ferroelectric Pca2_1 Hf₀.₅Zr₀.₅O₂(001) film sandwiched between Mo(110) electrodes under short-circuit conditions, 8 cation planes thick, ordered alloy, bcc Mo strained to fit the film, abrupt single-domain model, polarization counted from cubic fluorite, with Ru in place of the metal of the electrode's first plane at its top interface, polarized away from the top interface, at the interface that the polarization points away from by r²SCAN+rVV10 (remark: not checked against measurements) → areal density of Hf(film)–Ru(electrode) contacts 10.1 per nm², shortest Hf(film)–Ru(electrode) distance 2.89 Å, avg. contact length, film Hf to electrode Ru 3.32 Å